Simulation summary

We ran the study of a defect (r2SCAN, against HSE06's band edges) on Be on Bi's site in LaBiO3 (space group R3c) and found that its mid-gap defect formation energy in the most favourable chemical-potential limit is 1.04 eV.
We ran the study of a defect (r2SCAN, against HSE06's band edges) on Fe_{Al} in In3AlP4 (space group P-43m) and found that its mid-gap defect formation energy in the most favourable chemical-potential limit is 1.47 eV.
When Zn_{Si} in 8H-SiC is calculated with the study of a defect (r2SCAN, against HSE06's band edges), the mid-gap defect formation energy in the most favourable chemical-potential limit is 3.69 eV.
We ran the study of a defect (r2SCAN+rVV10, against HSE06's band edges) on Fe_{Al} in Al2BiP (space group I-42d) and found that its mid-gap defect formation energy in the most favourable chemical-potential limit is 2.62 eV.
We ran the study of a defect (r2SCAN, against HSE06's band edges) on Ag_{Ga} in Ag2Ga2SeS3 (space group C2) and found that its mid-gap defect formation energy in the most favourable chemical-potential limit is 1.22 eV and its mid-gap defect formation energy minimised over sites and allowed chemical potentials is 1.22 eV.
We ran the study of a defect (r2SCAN+rVV10, against HSE06's band edges) on Au_{Hg} in α-HgS and found that its mid-gap defect formation energy in the most favourable chemical-potential limit is 0.53 eV.
We ran the study of a defect (r2SCAN, against HSE06's band edges, with one trapped carrier's self-interaction removed) on Li_{i} in ZnSiO3 (space group Ibam) and found that its mid-gap defect formation energy in the most favourable chemical-potential limit is 0.15 eV and its formation energy of the interstitial with the Fermi level at midgap, referenced to the pure element is -1.90 eV.
We ran the study of a defect (r2SCAN, against HSE06's band edges) on interstitial Ni in Bi3InO6 (space group R-3) and found that its mid-gap defect formation energy in the most favourable chemical-potential limit is 1.18 eV and its formation energy of the interstitial with the Fermi level at midgap, referenced to the pure element is 0.98 eV.
We ran the study of a defect (r2SCAN, against HSE06's band edges) on O_{i} in Zn3Mo2O9 (space group P21/m) and found that its mid-gap defect formation energy in the most favourable chemical-potential limit is 2.34 eV and its formation energy of the interstitial with the Fermi level at midgap, referenced to the pure element is 1.24 eV.
When Br_{i} in BiSb3Te6 (space group R-3m) is calculated with the study of a defect (r2SCAN+rVV10, against HSE06's band edges), the mid-gap defect formation energy in the most favourable chemical-potential limit is 2.05 eV and the formation energy of the interstitial with the Fermi level at midgap, referenced to the pure element is 0.97 eV.
When C_{As} in wurtzite InAs (space group P63mc) is calculated with the study of a defect (r2SCAN, against HSE06's band edges), the mid-gap defect formation energy in the most favourable chemical-potential limit is 2.71 eV.
When interstitial H in Ir3Si5 (space group P21/c) is calculated with the study of a defect (r2SCAN, against HSE06's band edges), the mid-gap defect formation energy in the most favourable chemical-potential limit is 1.54 eV.
We ran the study of a defect (r2SCAN+rVV10, against HSE06's band edges) on Co_{i} in In4As3P (space group Pmm2) and found that its mid-gap defect formation energy in the most favourable chemical-potential limit is 1.89 eV and its formation energy of the interstitial with the Fermi level at midgap, referenced to the pure element is 1.54 eV.
When Zn_{i} in alpha-PbO2-type SnO2 is calculated with the study of a defect (r2SCAN, against HSE06's band edges), the mid-gap defect formation energy in the most favourable chemical-potential limit is -1.13 eV and the formation energy of the interstitial with the Fermi level at midgap, referenced to the pure element is -1.63 eV.
We ran the study of a defect (r2SCAN, against HSE06's band edges) on Mo_{Al} in Zn2AlO2N (space group Cmc21) and found that its mid-gap defect formation energy in the most favourable chemical-potential limit is 2.02 eV.
We ran the study of a defect (r2SCAN, against HSE06's band edges) on Fe on Ge's site in alpha-Ga4GeO8 (space group C2/m) and found that its mid-gap defect formation energy in the most favourable chemical-potential limit is 0.95 eV.